At the TM level, WPd3 (space group I4/mmm) (+1% uniaxial strain along [110]) shows a density of states within about 0.2 eV of the Fermi level of 0.670 states/eV per atom, a mean Fermi velocity of 3.814 10⁵ m/s, an energy relative to the unstrained cell of 1.345 meV/atom and a uniaxial stress, positive in tension of 2.913 GPa. At the PET-OMAD-S (machine-learned potential) level, CsLiAuBi (space group Ama2) shows a lowest optical phonon at the zone centre (negative if imaginary) of 16.12 cm⁻¹. At the GGA-PBEsol level, La4Ni3Ir (space group Pm) shows a density of states within about 0.4 eV of the Fermi level of 1.166 states/eV per atom, a shear modulus (Hill average) of 9.31 GPa, a Young's modulus (Hill average) of 25.84 GPa, a highest zone-centre vibration of the computed cell of 274.9 cm⁻¹, an energy of mixing from LaIr and LaNi in the R-3m structure of -12.17 meV/atom and a Poisson's ratio (Hill average) of 0.388. At the LDA level, BiAg2GaS4 (space group I-4) shows a hole mass (harmonic mean over directions) of 0.686 m_e.